First-principles data

HfZrO4 (space group Pc), +2% biaxial strain in the (100) plane by LDA -> CBM effective mass 1.14 m₀
Sn3ZnO4, sheet, +3% biaxial strain in its plane by PBE -> CBM effective mass 0.51 m₀
orthorhombic Cd<sub>4</sub>SeTe<sub>3</sub> (space group Pmm2), -1.5% (100) biaxial strain by WC -> CBM effective mass 0.05 m₀
trigonal MgPbS<sub>2</sub> (space group P3m1) by PBEsol -> CBM effective mass 0.38 m₀